Calculated properties

formula & space group & case & theory & result \\
\hline
Pt$_{2}$Si & #139 & nickel dopant on a platinum site, 1 out of 16 & PET-OMat-S (machine-learned potential) & substitution energy 0.52 eV \\
Ca$_{2}$AgSi & - & (010) slab, ~8 Å thick, indexed on the ordered crystal's axes & PBE+rVV10L & work function 3.05 eV \\